| Crystal | Space group | Method | Volume [Å³ per atom] |
|---|---|---|---|
| ZrNiB4 | Cmmm | PET-OMat-S (machine-learned potential) | 8.9 |